Task: estimate the rev-vdW-DF2 result for hafnium dioxide (P4₂/nmc).
Answer: calculated band gap 4.7 eV
Experiment gives HfO2 (phase not stated) a band gap of 5.6 eV (approximate, gate dielectric).

Q: What does PBE+D3 give for a (001)-oriented surface of alpha-cristobalite silicon dioxide (P4₃2₁2) (12.0 Å film)?
A: The ionization potential is 7.9 eV.
In the lab, SiO2 (amorphous) shows an ionisation energy of 9.4 eV.

Q: What does GGA-PBE give for the (001) surface of MgTiO3 (C2/m) (17.8 Å film)?
A: The ionization potential is 8.0 eV.

Task: estimate the LAK result for a nanosheet of 2H-cadmium(II) iodide (4 layers).
Answer: hole mass (harmonic mean over directions) 0.613 m_e